Computed values

Compound  Symmetry  Method  Result
Dy2Pd3Ga5  Ibam  r2SCAN, quasi-harmonic to first order  r²SCAN orientation-averaged coefficient of linear thermal expansion at 300 K 12.3 10⁻⁶/K; r²SCAN mean coefficient of linear thermal expansion (CLTE) between 300 and 1000 K 12.7 10⁻⁶/K; Grüneisen γ (300 K, r²SCAN) 1.87; α<sub>V</sub> B<sub>T</sub> (300 K, r²SCAN) 4.13 MPa/K
strontium hydride fluoride  P-62m  r2SCAN, quasi-harmonic to first order  r²SCAN orientation-averaged coefficient of linear thermal expansion at 300 K 18.5 10⁻⁶/K; Grüneisen γ (300 K, r²SCAN) 1.54
PrNi2Ge2  I4/mmm  r2SCAN, quasi-harmonic to first order  r²SCAN orientation-averaged coefficient of linear thermal expansion at 300 K 12.5 10⁻⁶/K; r²SCAN mean coefficient of linear thermal expansion (CLTE) between 300 and 1000 K 13.0 10⁻⁶/K; Grüneisen γ (300 K, r²SCAN) 1.84; α<sub>V</sub> B<sub>T</sub> (300 K, r²SCAN) 4.34 MPa/K
Be<sub>4</sub>MgS<sub>5</sub>  I-4  r2SCAN, quasi-harmonic to first order  r²SCAN orientation-averaged coefficient of linear thermal expansion at 300 K 6.9 10⁻⁶/K; r²SCAN mean coefficient of linear thermal expansion (CLTE) between 300 and 1000 K 8.9 10⁻⁶/K; Grüneisen γ (300 K, r²SCAN) 0.89; α<sub>V</sub> B<sub>T</sub> (300 K, r²SCAN) 1.76 MPa/K
AuCu3-type ThSn3  Pm-3m  r2SCAN, quasi-harmonic to first order  r²SCAN orientation-averaged coefficient of linear thermal expansion at 300 K 17.3 10⁻⁶/K; r²SCAN mean coefficient of linear thermal expansion (CLTE) between 300 and 1000 K 17.6 10⁻⁶/K; Grüneisen γ (300 K, r²SCAN) 2.43; α<sub>V</sub> B<sub>T</sub> (300 K, r²SCAN) 3.77 MPa/K
B<sub>4</sub>CdTc  Pbam  r2SCAN, quasi-harmonic to first order  r²SCAN orientation-averaged coefficient of linear thermal expansion at 300 K 7.0 10⁻⁶/K; r²SCAN mean coefficient of linear thermal expansion (CLTE) between 300 and 1000 K 8.7 10⁻⁶/K; Grüneisen γ (300 K, r²SCAN) 1.56; α<sub>V</sub> B<sub>T</sub> (300 K, r²SCAN) 4.41 MPa/K
Zn2VO3(IO4)  Pc  r2SCAN, quasi-harmonic to first order  r²SCAN orientation-averaged coefficient of linear thermal expansion at 300 K 9.9 10⁻⁶/K; r²SCAN mean coefficient of linear thermal expansion (CLTE) between 300 and 1000 K 11.1 10⁻⁶/K; Grüneisen γ (300 K, r²SCAN) 0.92; α<sub>V</sub> B<sub>T</sub> (300 K, r²SCAN) 2.22 MPa/K
CaCd3Ge4P8  P-4  r2SCAN, quasi-harmonic to first order  r²SCAN orientation-averaged coefficient of linear thermal expansion at 300 K 4.0 10⁻⁶/K; r²SCAN mean coefficient of linear thermal expansion (CLTE) between 300 and 1000 K 4.8 10⁻⁶/K; Grüneisen γ (300 K, r²SCAN) 0.51; α<sub>V</sub> B<sub>T</sub> (300 K, r²SCAN) 0.81 MPa/K; r2SCAN a-axis CTE at 300 K 10.2 10⁻⁶/K; α<sub>b</sub> (300 K, r2SCAN) 10.2 10⁻⁶/K